Simulation summary

When rhombohedral K₅CuSb₂ (space group No. 166) is calculated with r²SCAN+rVV10, the distance to the convex hull is 4 meV per atom, the cohesion energy is 2.27 eV/atom, the mass density is 2.99 g/cm³ and the formation energy E_f calculated with spin–orbit coupling (SOC) is -0.481 eV/atom.
We ran r²SCAN on orthorhombic Zr₃BBi (space group No. 63) and found that its electronic density of states at the Fermi level N(E_F) is 0.49 per eV per atom.
When tetragonal Ti₄MnRu₅ (space group No. 123) is calculated with r²SCAN (remark: metallic, and in good metals electrons carry most of the heat), the B/G is 1.95, the v_l is 6.46 km/s, the transverse sound velocity is 3.56 km/s, the average sound velocity is 3.97 km/s, the T_Debye is 487 K and the theoretical minimum κ_L is 1.3 W/m·K.
We ran r²SCAN+U on cubic Sr₄CuFe₃O₁₂ (space group No. 229) and found that its net magnetization is 0.54 T and its P(E_F) is -30 %.
When cubic Rb₂NaCrCl₆ (space group No. 225) is calculated with r²SCAN+U+rVV10, the Cr–Cl nearest-neighbor distance is 2.35 Å, the Na–Cl nearest-neighbor distance is 2.67 Å and the Rb–Cl nearest-neighbor distance is 3.56 Å.
We ran r²SCAN+U on orthorhombic VO (space group No. 59) and found that its theoretical lowest direct bandgap is 2.69 eV.
When La2Ir5AlB2 (space group P4/mbm) is calculated with r²SCAN, the formation enthalpy is -0.63 eV/atom.
We ran r²SCAN on monoclinic Ni₄PdCu (space group No. 12) and found that its Drude plasma frequency is 5.60 eV, its Fermi-surface rms average of v_F is 3.32 ×10⁵ m/s, its resistivity–mean free path product (ρλ) is 7.86 ×10⁻¹⁶ Ω m², its min. plasma freq. is 5.49 eV, its maximum plasma energy ħω_p is 5.79 eV and its resistivity–mean free path product along the best axis is 7.47 ×10⁻¹⁶ Ω m².